Formula, Space group, Case, Theory, Remark, Result
diamond-cubic Ge, Fd-3m, "Bi on Ge's site next to Sn on Ge's site, at the measured lattice, charge +1, atom: Ge with 3 Ge at 2.43 to 2.44 Å and 1 Bi at 2.67 Å, 2.7 Å from the defect", r2SCAN ΔSCF, such values missed their lab check; one k-point can split like atoms by about 0.3 eV, Ge 2p core-level binding energy shift from the defect-free crystal 0.35 eV; initial-state contribution to the Ge 2p core-level shift relative to the perfect crystal 0.40 eV; screening contribution to the Ge 2p binding-energy shift with respect to the pristine crystal -0.05 eV
Hf, P63/mmc, Ti on Hf's site, optB86b-vdW on r2SCAN geometries, not checked against measurements, heat of solution of Ti from bulk titanium 0.15 eV